First-principles data

Sb$_2$Te$_3$ (diantimony tritelluride) [C2/c]
functional: r2SCAN+D3(BJ)
minimum distance from Sb to any other atom: 2.895 Å